Simulation summary

crystal; theory; shortest W–W interatomic distance [Å]
the Σ57 (871)[-111] symmetric tilt grain boundary in bcc W; DFT-r2SCAN; 2.50